First-principles data

We ran r2SCAN+D3(BJ) on Mg4CaBaSb4 (Cmmm, orthorhombic) ((1+1) SL) and found that its formation energy is -0.79 eV per atom. We ran OFR2 on GaScYLaC (Pmmm, orthorhombic) ((1+1) SL) (remark: doubtful: it includes the strain energy of another functional's geometry) and found that its formation energy is -0.51 eV per atom. When Cd2HgMgSe4 (P2221, orthorhombic) ((2+2) SL) is calculated with r2SCAN, the mean atomic volume is 28.4 Å³/atom. We ran HSE06 on K2Na2PoTe (P4mm) (1 + 1 superlattice) and found that its density is 3.501 g cm⁻³, its nearest-neighbor distance averaged over all atoms is 3.302 Å, its lattice constant a is 5.098 Å, its c-axis length is 8.411 Å, its mean nearest-neighbour (NN) distance of polonium for a coordination number of 9 is 3.494 Å and its mean nearest-neighbour (NN) distance of tellurium for a coordination number of 9 is 3.460 Å. When Cu4SmLaMg2 (P-3m1, trigonal) ((2+2) SL) is calculated with SevenNet-0 (machine-learned potential), the Hill shear modulus is 23.74 GPa, the polycrystalline Young's modulus (Hill) is 63.32 GPa, the νH is 0.334, the polycrystalline P-wave velocity is 3.938 km/s, the polycrystalline transverse sound velocity is 1.968 km/s and the Debye temperature (elastic) is 242.0 K. We ran HSE06 on AmLaI6 (P-3, trigonal) ((2+2) SL) (remark: doubtful) and found that its calculated bandgap is 0.96 eV. When WNi4CoFe2 (P4/mmm, tetragonal) ((1+1) SL) is calculated with LDA, the density of electronic states g(E) within roughly 0.4 eV on either side of the Fermi level is 1.050 states/eV per atom, the spin polarization near the Fermi level is -41.72 % and the largest local magnetic moment (spin contribution) is 2.461 μB. When GeS2 (I-42d) is calculated with MACE-MPA-0 (machine-learned potential), the Hill shear modulus is 14.63 GPa, the polycrystalline Young's modulus (Hill) is 36.06 GPa, the elastic stiffness constant C11 is 43.08 GPa, the elastic stiffness constant C12 is 0.37 GPa, the elastic stiffness constant C13 is 20.11 GPa and the elastic stiffness constant C33 is 41.90 GPa. In the lab, GeS2 (amorphous) shows a shear modulus of 6.06 GPa (glass, listed for glass transition range) and a Young's modulus of 20 GPa. When Ni2SrBaS6 (P-3m1, trigonal) ((2+2) SL) is calculated with PBEsol+DMFT, the largest persistent d-electron local moment in the paramagnet is 0.039 μB and the largest instantaneous d-electron local moment is 1.102 μB. We ran HSEsol on Sn3Pb3Se2Te4 (Pm) and found that its calculated bandgap is 0.28 eV. When AgAl (P-6m2, hexagonal) ((1+1) SL) is calculated with LDA, the Debye temperature (elastic) is 307.9 K. We ran r2SCAN+SOC on LuGdO3 (P-3m1, trigonal) ((2+2) SL) (remark: doubtful) and found that its electron effective mass m* is 3.38 m_0. When InCuBr4 (I-4, tetragonal) is calculated with evGW0@r2SCAN, the calculated bandgap is 3.03 eV. When HfNbMn2 (P4/mmm) is calculated with OFR2, the reflectance R at λ = 589 nm is 59.06 %, the refractive index n (λ = 589 nm) is 4.820, the extinction coefficient k at 589 nm is 3.636, the refractive index n (λ = 193 nm) is 1.019 and the extinction coefficient k at 193 nm is 2.868. When CuZn3MnZr (R3m, rhombohedral) is calculated with PBEsol, the net magnetic moment μ is 0.33 μB per atom. We ran LDA on MoTaN (P4/nmm, tetragonal) and found that its density of electronic states g(E) within roughly 0.4 eV on either side of the Fermi level is 0.289 states/eV per atom.